With r²SCAN, we obtain for the N-decorated Σ9 (221)[1-10] symmetric tilt grain boundary in bcc Mo (interstitial solute, areal density 3.36 nm⁻²) a closest N-Mo approach of 1.99 angstrom, a Bader charge q_B of the N impurity of -1.45 e and an expansion normal to the boundary relative to the clean boundary of 0.17 angstrom.